Crystal	System	Functional	Remark	Result
a-Al2O3 slab with 7.2 surface OH per nm²	reaction Mo(CO)6 → Mo(CO)5* + CO at a full inhibitor layer of methanethiol (bound by MeSH + OH* → CH3S* + H2O; 4.5 per nm²), less one molecule per cell,, surface cell area 1.11 nm²	ωB97M-V//r2SCAN+rVV10	not checked against measurements; from a constrained structure, not a true saddle; one patch of a glass that a learned potential made; the slab has a lower form	apparent activation energy relative to the separated reactants 1.58 eV; ETS − EIS, with the adsorbed state as initial state (IS) 2.36 eV
W(110) (clean surface)	reaction [C7H5O]* + Mo(CO)6 → [C7H5O]Mo(CO)5* + CO at a full inhibitor layer of benzaldehyde (bound by benzaldehyde → C7H5O* + ½ H2; 2.0 per nm²), surface cell area 1.48 nm²	rev-vdW-DF2//r2SCAN+rVV10	not checked against measurements	apparent activation energy relative to the separated reactants 0.97 eV; ETS − EIS, with the adsorbed state as initial state (IS) 1.35 eV; ΔE_rxn (separated reactants → adsorbed products) 0.31 eV; overall reaction energy, separated reactants to separated products 0.47 eV
a-HfO2 slab with 6.7 surface OH per nm²	reaction O-H* + HfCp2Me2 → O-Hf(C5H5)2Me* + CH4 (HfCp2Me2 = bis(cyclopentadienyl)dimethylhafnium) at a full inhibitor layer of bis(dimethylamino)dimethylsilane (bound by SiMe2(NMe2)2 + H* → SiC4H12N* + C2H7N; 1.7 per nm²), surface cell area 1.19 nm²	ωB97M-V//r2SCAN+rVV10	not checked against measurements; one patch of a glass that a learned potential made	apparent activation energy relative to the separated reactants 1.31 eV; ETS − EIS, with the adsorbed state as initial state (IS) 2.06 eV; transition-state destabilization by the inhibitor (positive if raised), inhibited minus uninhibited surface at their respective best sites 1.64 eV; ΔE_rxn (separated reactants → adsorbed products) -0.75 eV; overall reaction energy, separated reactants to separated products -0.77 eV
a-SiO2 slab with 4.1 surface OH per nm²	reaction O-[C4H12NSi]* + Ru(EtCp)(dmpd) → O-Ru(EtCp)* + [C4H12NSi]dmpd (Ru(EtCp)(dmpd) = (2,4-dimethylpentadienyl)(ethylcyclopentadienyl)ruthenium) at a full inhibitor layer of bis(dimethylamino)dimethylsilane (bound by SiMe2(NMe2)2 + H* → SiC4H12N* + C2H7N; 2.1 per nm²), surface cell area 1.45 nm²	HSE06-D3(BJ)//r2SCAN+rVV10	not checked against measurements; from a constrained structure, not a true saddle; one patch of a glass that a learned potential made; the slab has a lower form	apparent activation energy relative to the separated reactants 3.37 eV; ETS − EIS, with the adsorbed state as initial state (IS) 4.24 eV
Ru(0001) (clean surface)	reaction Ru(PhEt)(Et-chd) → Ru(PhEt)* + Et-chd* (Ru(PhEt)(Et-chd) = (1-ethyl-1,4-cyclohexadiene)(ethylbenzene)ruthenium) at a full inhibitor layer of acetic acid (bound by AcOH → C2H3O2* + ½ H2; 7.6 per nm²), less one molecule per cell,, surface cell area 1.57 nm²	optB88-vdW//r2SCAN+rVV10	not checked against measurements; a surface atom is drawn up, over an unknown barrier; from a constrained structure, not a true saddle; its electronic state is in doubt	apparent activation energy relative to the separated reactants 6.53 eV; ETS − EIS, with the adsorbed state as initial state (IS) 7.33 eV; transition-state destabilization by the inhibitor (positive if raised), inhibited minus uninhibited surface at their respective best sites 8.35 eV
amorphous phosphosilicate with a 1:8 phosphorus-to-silicon atom ratio (represented by Si32P4O74)	reaction P=O + NH3 → P(NH2)-OH of one molecule with one P=O bond, at one typical double bond, 1.46 Å long, between O bonded to 1 P in all and the attacked P, whose O ligands lie at 1.46, 1.55, 1.57 and 1.58 Å	PBE0-D3(BJ) on r2SCAN+rVV10 geometries	barely checked against measurements; the glass is a bond-switching model; probably about 0.2 eV too low, to judge by coupled cluster on molecules	ETS (vs. free gas + empty glass) 1.59 eV
Cu(111) (clean surface)	reaction HfCp(NMe2)3 → C11H22HfN3* + H* (by C-H scission; HfCp(NMe2)3 = (cyclopentadienyl)tris(dimethylamido)hafnium) at a full inhibitor layer of butylamine (bound by BuNH2 → C4H10N* + ½ H2; 6.1 per nm²), surface cell area 1.48 nm²	optB88-vdW//r2SCAN+rVV10	not checked against measurements; a surface atom is drawn up, over an unknown barrier; from a constrained structure, not a true saddle	apparent activation energy relative to the separated reactants 3.45 eV; ETS − EIS, with the adsorbed state as initial state (IS) 4.11 eV; transition-state destabilization by the inhibitor (positive if raised), inhibited minus uninhibited surface at their respective best sites 3.98 eV
(0001) surface of β-Si3N4 with 6.0 OH and 6.0 NH groups per square nanometre	reaction O-[C4H12NSi]* + Ru(EtCp)2 → O-Ru(EtCp)* + [C4H12NSi]EtCp (Ru(EtCp)2 = bis(ethylcyclopentadienyl)ruthenium) at a full inhibitor layer of bis(dimethylamino)dimethylsilane (bound by SiMe2(NMe2)2 + H* → SiC4H12N* + C2H7N; 2.0 per nm²), less one molecule per cell,, surface cell area 1.50 nm²	ωB97M-V//r2SCAN+rVV10	not checked against measurements; from a constrained structure, not a true saddle; the slab has a lower form	apparent activation energy relative to the separated reactants 5.12 eV; ETS − EIS, with the adsorbed state as initial state (IS) 6.38 eV